Simulation summary

V4Al5 (space group #139); DFT-PBEsol; compression modulus 142 GPa
stannite Ag2ZnSnS4; DFT-PBEsol; compression modulus 66 GPa
Ru2Rh2NiAl5 (space group #99); PET-OMat-S (machine-learned potential); compression modulus 184 GPa
Fr6H2Br3F (space group #8); PET-MAD-S 1.6 (machine-learned potential); compression modulus 10 GPa
Rb5AuO2Te (space group #123); DFT-HSE06; compression modulus 21 GPa
Co2PdPt (space group #2); EAM (force field); compression modulus 219 GPa
MgZn3S2Se2 (space group #6); DFT-PBEsol; compression modulus 65 GPa
CdZnTe2 (space group #122); PET-OMat-S (machine-learned potential); compression modulus 38 GPa
Ba2Zn4Si3GeO14 (space group #6); MACE-MPA-0 (machine-learned potential); compression modulus 87 GPa
Ag2SbTe2Se (space group #36); DFT-r2SCAN; compression modulus 23 GPa
Sc5As3Se3 (space group #25); DFT-r2SCAN; compression modulus 31 GPa
La2PdAl2 (space group #12); DFT-PBEsol; compression modulus 58 GPa